Cr replacing Si in beta-silicon nitride (P6₃/m) was studied in HSE06 (remark: this method missed its lab check on levels), where its emission width at 300 K (electron capture at charge 0) equals 0.74 eV.
Within HSE06, Ti replacing Cd in wurtzite cadmium sulphide (P6₃mc) (remark: this method missed its lab check on levels) is found to have an emission width at 300 K (electron capture at charge +2) of 0.42 eV.
Within HSE06, Mg replacing Ge in zinc-blende GeSi (remark: a charge may not be stable) is found to have an emission width at 300 K (electron capture at charge 0) of 0.20 eV.
N at an interstitial site in 3C-silicon carbide (F-43m) was studied in DD-RSH-CAM (remark: a lower state may be missing; this method missed its lab check on levels), where its emission width at 300 K (hole capture at charge 0) equals 0.55 eV.
Within HSE06, C at an interstitial site in cubic boron arsenide (F-43m) (remark: a lower state may be missing; this method missed its lab check on levels) is found to have an emission width at 300 K (hole capture at charge -1) of 0.30 eV.
Cr replacing Al in aluminum nitride (AlN) was studied in HSE06 (remark: this method missed its lab check on levels), where its emission width at 300 K (electron capture at charge +1) equals 0.71 eV.
Interstitial P in wurtzite BeO (P63mc) was studied in HSE06 (remark: a lower state may be missing; this method missed its lab check on levels), where its emission width at 300 K (electron capture at charge +1) equals 1.26 eV.
Within HSE06, Al replacing Si in disilicon dinitride oxide (Si₂ON₂) (Cmc2₁) (remark: a lower state may be missing; not checked against measurements) is found to have an emission width at 300 K (electron capture at charge 0) of 0.77 eV.
Within DD-RSH-CAM, Ga on Ta's site in B-Ta2O5 (C2/c) is found to have an emission width at 300 K (electron capture at charge -1) of 0.86 eV.
Within DD-RSH-CAM, Rh replacing Mg in magnesia (MgO) is found to have an emission width at 300 K (hole capture at charge 0) of 0.87 eV.
Hf on Y's site in YAG (Y3Al5O12) (Ia-3d) was studied in DD-RSH-CAM (remark: a lower state may be missing; this method missed its lab check on levels), where its emission width at 300 K (hole capture at charge 0) equals 0.71 eV.
Within HSE06, Co replacing Zr in HZO (HfZrO₄) (Cmmm) (remark: this method missed its lab check on levels) is found to have an emission width at 300 K (electron capture at charge -1) of 0.72 eV.